First-principles data

1. Li$_{2}$CdSiTe$_{4}$ in I$\bar{4}$, No. 82: DFT (r2SCAN) enthalpy of formation -0.64 eV atom⁻¹